Computed values

Task: estimate the ωB97M(2)//PBE0-D3(BJ) result for the gas-phase reaction Co(MeCp)(C2H4)2 → Co(MeCp)(C2H4) + C2H4 (remark: this method missed its lab check; far from the other functionals).
Answer: bond dissociation enthalpy, ΔH_298 237.9 kJ/mol

Task: estimate the PBE0-D3(BJ) result for the gas-phase reaction In(NMe2)2 → In(NMe2) + NMe2 (remark: not checked against measurements).
Answer: bond dissociation enthalpy, ΔH_298 62.7 kJ/mol and ΔS_rxn at 298 K and 1 bar 165 J/(mol K)

Q: What does PBE0-D3(BJ) give for the gas-phase reaction MoO2I2 → MoOI2 + O (remark: not checked against measurements)?
A: The bond dissociation enthalpy, ΔH_298 is 566.0 kJ/mol and the ΔS_rxn at 298 K and 1 bar is 158 J/(mol K).

Q: What does PBE0-D3(BJ) give for the gas-phase reaction ScBr → Sc + Br (remark: not checked against measurements; a ground state's spin is unsure)?
A: The bond dissociation enthalpy, ΔH_298 is 385.1 kJ/mol and the ΔS_rxn at 298 K and 1 bar is 103 J/(mol K).

Task: estimate the ωB97M-V//PBE0-D3(BJ) result for the gas-phase reaction CuCp(C2H4) → CuCp + C2H4 (remark: this method missed its lab check; unsure, as CCSD(T) disagrees).
Answer: bond dissociation enthalpy, ΔH_298 159.8 kJ/mol, reaction Gibbs free energy at 298 K and 1 bar 120 kJ/mol, reaction Gibbs free energy at 500 K and 1 bar 91 kJ/mol and reaction Gibbs free energy at 700 K and 1 bar 63 kJ/mol

Task: estimate the ωB97M(2)//PBE0-D3(BJ) result for the gas-phase reaction SiI(OMe)3 → SiI(OMe)2 + OMe (remark: not checked against measurements).
Answer: bond dissociation enthalpy, ΔH_298 500.0 kJ/mol

Task: estimate the ωB97M-V//PBE0-D3(BJ) result for the gas-phase reaction TaF4(OiPr) → TaF4 + OiPr (remark: not checked against measurements).
Answer: bond dissociation enthalpy, ΔH_298 446.2 kJ/mol, reaction Gibbs free energy at 298 K and 1 bar 397 kJ/mol, reaction Gibbs free energy at 500 K and 1 bar 360 kJ/mol and reaction Gibbs free energy at 700 K and 1 bar 323 kJ/mol

Task: estimate the ωB97M(2)//PBE0-D3(BJ) result for the gas-phase reaction Zr(NMe2)3(OEt) → Zr(NMe2)3 + OEt (remark: not checked against measurements).
Answer: bond dissociation enthalpy, ΔH_298 485.3 kJ/mol

Task: estimate the ωB97M(2)//PBE0-D3(BJ) result for the gas-phase reaction SeH(OSiMe3) → SeH + OSiMe3 (remark: not checked against measurements).
Answer: bond dissociation enthalpy, ΔH_298 270.1 kJ/mol

Q: What does CCSD(T)//PBE0-D3(BJ) give for the gas-phase reaction SiH3(NHtBu) → SiH3 + NHtBu (remark: not checked against measurements)?
A: The bond dissociation enthalpy, ΔH_298 is 401.4 kJ/mol.

Task: estimate the PBE0-D3(BJ) result for the gas-phase reaction NiCl2(cod) → NiCl2 + cod (cod: 1,5-cyclooctadiene) (remark: not checked against measurements; a ground state's spin is unsure).
Answer: bond dissociation enthalpy, ΔH_298 120.2 kJ/mol and ΔS_rxn at 298 K and 1 bar 170 J/(mol K)

Q: What does CCSD(T)//PBE0-D3(BJ) give for the gas-phase reaction P(NMe2) → P + NMe2 (remark: not checked against measurements)?
A: The bond dissociation enthalpy, ΔH_298 is 273.3 kJ/mol.